Calculated properties

| Compound | Symmetry | Case | Method | Remark | Effective phonon frequency ħΩ for charge state +1 in the +1/0 configuration coordinate diagram [meV] | Reorganisation energy λ for q = 0, starting at the q = +1 equilibrium geometry [eV] | S (q = 0, from the q = +1 geometry) | Effective phonon frequency ħΩ for charge state 0 in the +1/0 configuration coordinate diagram [meV] | PL band width W(0 K) for electron capture by the +1 state [eV] |
|---|---|---|---|---|---|---|---|---|---|
| monoclinic zirconia | P2$_1$/c, monoclinic | point defect La$_{\mathrm{Zr}}$, M$_{tot}$ = 2 μ_B at q = +1, M$_{tot}$ = 1 μ_B at q = 0 | HSE06 hybrid DFT | the same atoms are lower as another defect; such values missed their lab check | 35 | 1.50 | 37 | 37 | 0.68 |